{"formula": "C2NF3", "sg": "P21/c", "xc": "HSE06+D3", "calculated direct band gap [eV]": 8.78, "density [g/cm3]": 1.67, "energy above the lowest-energy combination of other phases [meV atom⁻¹]": 358}
{"formula": "half-Heusler YNiBi", "xc": "r²SCAN", "atomic volume [Å³ per atom]": 22.4}
{"formula": "molybdenum gallium carbide (Mo3GaC2)", "sg": "P-6m2", "case": "NSP calculation", "xc": "r²SCAN", "formation enthalpy [eV atom⁻¹]": -0.10}
{"formula": "LiGaGeSiN4", "sg": "I-4", "xc": "r2SCANh", "formation enthalpy [eV atom⁻¹]": -0.84}
{"formula": "Sc3AsSe6", "sg": "F222", "xc": "r2SCAN+rVV10", "calculated E_gap [eV]": 0.48}
{"formula": "gallium vanadium sulfide (Ga2V2S5)", "sg": "R3m", "case": "start: r²SCAN", "xc": "G0W0@r2SCAN", "G0W0 quasiparticle band gap (r2SCAN starting point) [eV]": 0.91, "minimum direct quasiparticle gap within a single spin channel (G_0W_0, r²SCAN starting point) [eV]": 1.01, "splitting between majority- and minority-spin conduction band minima in r²SCAN-based G0W0 [eV]": 0.00, "valence band edge spin splitting (G0W0 on r2SCAN) [eV]": 0.00}
{"formula": "copper molybdenum oxide (Cu2MoO5)", "sg": "C2/m", "xc": "r²SCAN", "density [g/cm3]": 4.72, "cohesive energy Ec [eV atom⁻¹]": 4.85}
{"formula": "copper nickel oxide (CuNiO2)", "sg": "Cmcm", "case": "(0 1 0) face", "xc": "r2SCAN+U", "ionization potential (IP) [eV]": 5.56}
{"formula": "Sr2LaCoO5", "sg": "Pna21", "xc": "HSE", "calculated direct band gap [eV]": 3.14, "density [g/cm3]": 5.54}
{"formula": "ordered MnGa0.5Al0.5As2O8", "sg": "C2", "xc": "HSE", "calculated E_gap [eV]": 3.72}
{"formula": "erbium manganese rhodium boride (Er2Mn3Rh4B6)", "sg": "R-3m", "xc": "r²SCAN", "remark": "4f levels left out", "calculated E_gap [eV]": 0.00}
{"formula": "GeSb2Se7", "sg": "R-3m", "xc": "r2SCAN+rVV10", "formation enthalpy [eV atom⁻¹]": -0.03}
{"formula": "calcium gold oxide (Ca2Au2O3)", "sg": "Cmme", "xc": "r²SCAN", "formation enthalpy [eV atom⁻¹]": -1.84}
{"formula": "AlSiP", "sg": "P3m1", "xc": "AFQMC on cohesion (with the RPA's size correction)", "E_coh (AFQMC) [eV atom⁻¹]": 4.41, "correlation share of E_coh [%]": 38}
{"formula": "arsenic (As)", "sg": "Cmce", "xc": "r2SCAN+rVV10", "G [GPa]": 18, "elastic modulus (E) [GPa]": 46, "measured": "As (R-3m): Young's modulus = 39.8 GPa"}
{"formula": "indium zirconium tantalum nitride (InZrTaN4)", "sg": "C2/m", "xc": "r²SCAN", "formation enthalpy [eV atom⁻¹]": -1.11}
{"formula": "Mn2SiTe4", "sg": "Pccm", "xc": "r2SCANh", "atomic volume [Å³ per atom]": 34.4}
{"formula": "LaHfSbO5", "sg": "Pca21", "xc": "r2SCAN+rVV10", "net magnetization [μB/atom]": 0.00}
{"formula": "strontium calcium bismuth nitride (SrCa2BiN)", "sg": "P4/mmm", "xc": "r²SCAN", "net magnetization [μB/atom]": 0.00}
{"formula": "zirconium cadmium boride (Zr3Cd2B4)", "sg": "R-3m", "case": "(0001) face", "xc": "r²SCAN", "surface energy γ [J/m2]": 0.97}
{"formula": "ZrFeSi", "sg": "P-62m", "xc": "r²SCAN", "density [g/cm3]": 6.32, "energy above the lowest-energy combination of other phases [meV atom⁻¹]": 29, "cohesive energy Ec [eV atom⁻¹]": 5.68, "density of states at the Fermi level [per eV per atom]": 0.43}
{"formula": "Sr-Hf-Pt-Au compound SrHfPtAu2", "sg": "C2/m", "case": "NSP calculation", "xc": "r²SCAN", "atomic volume [Å³ per atom]": 22.8}
{"formula": "V3O4", "sg": "Fdd2", "xc": "r²SCAN", "atomic volume [Å³ per atom]": 10.1}
{"formula": "InGe3N3", "sg": "P21/c", "xc": "r²SCAN", "atomic volume [Å³ per atom]": 16.1}